First-principles data

Crystal; Symmetry; Theory; Result
RaSrBiI; #160; r2SCAN+rVV10; "NN Sr–Bi separation 3.33 Å; NN Ra–Bi separation 3.52 Å; NN Sr–I separation 3.63 Å"
CsNaTcI6; #149; r2SCAN+rVV10; "NN Tc–I separation 2.74 Å; NN Na–I separation 3.11 Å; NN Cs–I separation 3.77 Å"
GdRu4Sn6; #121; r²SCAN; "NN Ru–Sn separation 2.58 Å; NN Gd–Ru separation 3.26 Å"
Ir3Zn; I4/mmm; r²SCAN; "Ir–Ir nearest-neighbor distance 2.70 Å; NN Ir–Zn separation 2.70 Å"
TiMnAu4; #123; r²SCAN; "NN Mn–Au separation 2.79 Å; NN Ti–Au separation 2.80 Å"
ordered Sc3In1.5Ga0.5; #11; r²SCAN; "NN Sc–Ga separation 2.77 Å; NN Sc–In separation 2.93 Å; Sc–Sc nearest-neighbor distance 3.13 Å"
Ca6CeTe8; #225; r2SCAN+rVV10; "NN Ce–Te separation 3.10 Å; NN Ca–Te separation 3.16 Å"
K2Li3GaO4; #14; r²SCAN; "NN Ga–O separation 1.85 Å; NN Li–O separation 1.90 Å; NN K–Li separation 2.70 Å; NN K–O separation 2.70 Å"